DFT results

## O-deficient, Al-doped monoclinic Hf0.5Zr0.5O2 (P21/c), 12.5% of cation sites holding Al and 3.12% of O sites empty for charge neutrality, fully relaxed Hf14Zr14Al4O62 supercell, one special quasi-random structure
r²SCAN+rVV10 results
mean BEC of Al: 3.39 e
mean BEC of Hf: 5.08 e
mean BEC of Zr: 5.13 e
mean BEC of O: -2.52 e

## clean Cu(111) surface, Ge atom (in Ge2H5; bonded to 3 H and Ge) of reacted Ge2H6 (split into Ge2H5 (on Cu) and H (on Cu)), coverage = 1.14/nm2
r²SCAN ΔSCF on r²SCAN+rVV10 geometries results
remark: its lab check passed, but had no case like this; a 3p hole stands in for the 3d one; other products may be lower
germanium 3d5/2 electron binding energy below the Fermi level after calibration against a single experimental peak: 29.68 eV

## gaseous AsCl2(NEt2), name: dichloro(diethylamino)arsine
ωB97X-D3(BJ) results
min. As-Cl distance (centre to ligand): 2.177 Å
center-to-ligand d_max(As–Cl): 2.205 Å
r(As-N): 1.791 Å
angle subtended at As by two Cl atoms: 96 deg
min ∠Cl-As-N: 99 deg
∠(Cl–As–N)_max: 102 deg

## the reaction RhH(PF3)2* → Rh(PF3)2* + H* on Rh(111)
harmonic transition-state theory on rev-vdW-DF2 results
remark: this method missed its lab check on barriers; a bond is so stretched that an adsorbate may be little more than its pieces; a ligand is bound by another atom than usual
log₁₀ of the forward rate constant k_f (s⁻¹) at 200 °C: 11.9
log₁₀ of the forward rate constant k_f (s⁻¹) at 300 °C: 12.1
log₁₀ of the forward rate constant k_f (s⁻¹) at 400 °C: 12.2

## step in which adsorbed H2O and adsorbed Cl react to give adsorbed HCl and adsorbed OH on Mo(321)
optB88-vdW//rev-vdW-DF2 results
remark: not checked against measurements
reaction energy for separately adsorbed reactants and products: 1.05 eV

## neutral As atom interacting with a neutral Au atom in vacuum, lowest electronic state found, classical scattering, repulsive part of the potential, vs. center-of-mass energy
scalar-relativistic PBE0 results
remark: not checked against measurements
cross section for momentum transfer at an energy of 100 eV: 4.79 Å²
cross section for momentum transfer at an energy of 300 eV: 3.17 Å²
cross section for momentum transfer at an energy of 1000 eV: 1.79 Å²
cross section for momentum transfer at an energy of 3000 eV: 0.994 Å²

## silicon (Si), B-Co pair (B_Si–Co_i), charge 0, spin 1, about C3v symmetry, nucleus: Si with 4 Si at 2.36 to 2.41 Å and 1 Co at 2.44 Å, 2.44 Å from the atom with the most spin, mean of 3 alike
r²SCAN on HSE06 geometries results
remark: the isotropic part lacks core polarization
isotropic ²⁹Si hyperfine parameter A_iso: -12.7 MHz
anisotropic ²⁹Si hyperfine constant b (A∥ = a + 2b): 1.69 MHz

## vanadium boride (V2B3) [Cmcm, orthorhombic]
r²SCAN results
remark: not checked against measurements
V d-state weight in the summed PDOS at E_F: 91 %
B p-orbital share of the PDOS at E_F: 8 %

## gas-phase dissociative electron attachment e⁻ + AlHEt → AlH⁻ + C2H5
ωB97M-V//ωB97X-D3(BJ) results
remark: not checked against measurements
thermochemical threshold E_th(0 K): 1.53 eV

## WC-type WC (32-52) twin boundary
RPBE results
remark: not checked against measurements
work of separation: 4.38 J/m²

## MgAl2O4 spinel [Fd-3m], B on Mg's site
r²SCAN with HSE06 band edges results
remark: a further charge may be stable; this method missed its lab check
maximum stable charge state: 1 e
lower limit of the stable charge states: 0.00 e

## [MoOF4(H2O)] in aqueous solution, distorted octahedral structure, 2S + 1 = 1
ωB97M-V/SMD//B3LYP-D4 with no outer waters results
lowest Wiberg index of any molybdenum–fluorine bond: 0.70
largest Wiberg index of any bond between molybdenum and fluorine: 0.71
Mo–oxo bond order (Wiberg): 2.00
Mo–O(H2O) WBI: 0.18

## the Si adatom on Si-terminated ThSi2-type LaSi2(101), ideal cut
RPBE results
remark: the same calculation in r2SCAN missed its lab check on pure metals' adatoms; its lowest form is Si vacancy plus 2 × Si adatom; a lower path may exist; another, rearranged cut of this plane is lower; this ideal face wouldn't be stable in equilibrium
migration barrier along [010]: 0.61 eV
transition-state energy above the lowest-lying metastable state on the migration path along [010]: 0.46 eV
barrier height for migration crosswise to [010]: 1.59 eV
migration barrier across [010] relative to the lowest metastable state on the path: 1.44 eV

## gaseous GeCl2(NMe2), name: dichloro(dimethylamido)germanium
ωB97M-V without VV10//ωB97X-D3(BJ) results
remark: not checked against measurements
α_iso (static, electronic): 15.3 Å³

## WCl6 adsorbed on bare monoclinic ZrO2(-111), coverage 0.75 per nm², intact
ωB97M-V//r²SCAN+rVV10 results
remark: not checked against measurements; at best metastable, as a reacted form is lower in r2SCAN+rVV10; a bond of the surface opens
adsorption energy E_ads (negative = exothermic): -2.18 eV

## the gas-phase dissociation GeCl2(NMe3)⁻ (in loosely held pieces) → GeCl(NMe3) + Cl⁻
ωB97M-V//ωB97X-D3(BJ) results
remark: not checked against measurements
fragmentation energy at 0 K: 1.11 eV

## C dangling bond (backed by three Si, a C adatom over a second-layer C) near the interface of SiO2 on the polar faces of 4H-SiC, 0.5 Å into the amorphous SiO2 from interface 1, the Si face, (0001), of 4H-SiC against SiO2, total charge 0, reaction: C• + H2 → C-H + H
r²SCAN+rVV10 results
remark: one path at one site in one model; the released atom ends up bonded, not free; the same calculation in HSE06 missed its lab check
initial-state energy relative to the isolated neutral dangling bond and gas-phase H2: -0.05 eV
transition-state energy, E_TS, with the bare neutral dangling bond and H2 in the gas phase as the energy zero: 0.51 eV
energy of the final state with respect to the neutral dangling bond plus free H2: -2.18 eV
reaction energy ΔE_r with non-interacting reactants and non-interacting products: 0.05 eV

## reaction SiHI⁺(g) → SiI⁺(g) + H(g)
ωB97M-V//ωB97X-D3(BJ) results
remark: not checked against measurements
fragmentation energy at 0 K: 1.37 eV

## clean Ru(0001) surface, surface Ru atom (bonded to H and 9 Ru, and to C of the adsorbate; level with the adsorbate-free surface's top heavy atom) beside intact adsorbed Ru(EtCp)2, coverage = 0.99/nm2
r²SCAN on r²SCAN+rVV10 geometries results
remark: at best metastable, as a reacted form is lower
net Bader charge of the ruthenium atom in the ground state: -0.01 e
Bader charge of Ru with the core hole (hole charge included): -0.28 e

## aqueous cleavage of the Si-O bond of Si(OH)2-O in the ring Si(OH)2O(SiH2O)4 (a cluster model of SiO2) by acid hydrolysis with H3O⁺, 3 extra explicit H2O, [etchant] = 1 M, associative pathway
ωB97M-V/SMD//B3LYP-D4 results
remark: this method missed its lab check; probably too high, as the hydronium must stay beside the bond
ΔG‡ at 25 °C (maximum rise in G from the reactants or any prior minimum): 87.4 kJ mol⁻¹
log10 of the pseudo-first-order Eyring rate constant per bond in s⁻¹ at 25 °C and 1 mol/L etchant: -2.5
log k_2 (Eyring, per bond, k_2 in M⁻¹ s⁻¹, 25 °C, infinite dilution): -2.5

## CH3N(C)CH2CH2NCH2* → CH3N(C)CH2CH2NCH* + H* on Al/Ni-terminated NiAl(110)
harmonic transition-state theory on rev-vdW-DF2 results
remark: this method missed its lab check on barriers
log₁₀ of the forward rate constant k_f (s⁻¹) at 200 °C: 8.8
log₁₀ of the forward rate constant k_f (s⁻¹) at 300 °C: 9.6
log₁₀ of the forward rate constant k_f (s⁻¹) at 400 °C: 10.1
base-10 logarithm of the per-site reverse rate constant in s⁻¹ at 300 °C and unit coverages: 7.8

## bond scission in cyclo[C(CH2CH3)(SiH2)CHCHCHCH]* giving (EtCp)* and SiH2* on the Ni-terminated (100) facet of δ-Ni2Si (cell edges b < a < c)
optB88-vdW//rev-vdW-DF2 results
remark: not checked against measurements
reaction energy for separately adsorbed reactants and products: -0.13 eV

## gaseous P(tBu), name: (tert-butyl)phosphorus
B2GP-PLYP-D3(BJ)//ωB97X-D3(BJ) results
remark: not checked against measurements
vertical IE: 8.64 eV
IE_ad (rearranged cation structure): 7.17 eV
EA_vert: 0.65 eV
AEA: 0.76 eV
anion vertical detachment energy: 0.76 eV

## platinum dialuminide (PtAl2) [Fm-3m, cubic], missing Al atom (V_Al)
r²SCAN results
remark: not checked against measurements
migration volume ΔV_m: 1.2 Å³
Vineyard attempt frequency: 19 THz
magnitude of the unstable-mode frequency at the saddle point: 2.4 THz